Computed values

| Formula | Space group | Case | Method | Remark | Result |
|---|---|---|---|---|---|
| (110) Ni<sub>2</sub>AgCu<sub>5</sub> surface | Pmm2 | thickness t = 6.2 Å | r2SCAN+rVV10 | - | vacuum work function 4.89 eV |
| LiRuF6 | P312 | neutral F interstitial, 24-atom cell | TASK | - | theoretical maximum bandgap in the neighbourhood of the Fermi energy 1.144 eV; theoretical HOMO-LUMO energy gap ΔE<sub>HL</sub> 1.144 eV |
| (100) TaNb<sub>2</sub>Si<sub>2</sub> surface | P4/mbm | thickness t = 13.4 Å | MS-B86bl | - | theoretical band gap E<sub>g</sub> 0.00 eV |
| (101) PdTl<sub>2</sub> surface | I4/mcm | thickness t = 6.5 Å | PBEsol+DMFT | - | maximum long-time d-shell magnetic moment in the paramagnetic phase 0.012 μB; largest instantaneous d-shell magnetic moment 0.653 μB; quasiparticle mass enhancement factor m*/m<sub>b</sub> 1.006 |
| Ti<sub>6</sub>ZnBi | Pm-3 | Mg at the Bi position, 1 in every 4 substituted | SG4 | doubtful: the average over energy may be far from the value at the Fermi level itself, and can even change the other way | density of electronic states g(E) within roughly 0.4 eV on either side of the Fermi level 1.412 states/eV per atom |
| (001) Sr<sub>2</sub>Ag surface | C2/m | thickness t = 7.5 Å | DFT (PBEsol) | - | surface energy γ 0.50 J/m² |
| PdNi<sub>2</sub> | P-3m1 | - | MEAM (force field) | - | modulus of rigidity (Hill average) 69.49 GPa; VRH Young's modulus 185.6 GPa; C<sub>11</sub> 314.3 GPa; C<sub>12</sub> 146.2 GPa; C<sub>13</sub> 117.2 GPa; C<sub>33</sub> 301.8 GPa |
| SnClBr | Pnma | - | r2SCAN+rVV10 | - | theoretical maximum bandgap in the neighbourhood of the Fermi energy 2.914 eV; theoretical HOMO-LUMO energy gap ΔE<sub>HL</sub> 2.914 eV |
| K2SrZn2S4 | C2/m | neutral Sr-on-K antisite, 27-atom cell, from the pure elements | r2SCAN+rVV10 | - | energy of formation 0.38 eV |
| Ta<sub>2</sub>TiPt<sub>2</sub>Se<sub>10</sub> | Cm | - | HSE06+D3(BJ) | - | density of electronic states g(E) within roughly 0.4 eV on either side of the Fermi level 0.224 states/eV per atom |
| V<sub>7</sub>Ir | I4/mmm | - | mBEEF | - | density of electronic states g(E) within roughly 0.4 eV on either side of the Fermi level 0.991 states/eV per atom |
| (100) Fe<sub>6</sub>Ga<sub>2</sub>Al surface | C2/m | thickness t = 5.9 Å | r2SCAN meta-GGA | - | surface energy γ 1.96 J/m² |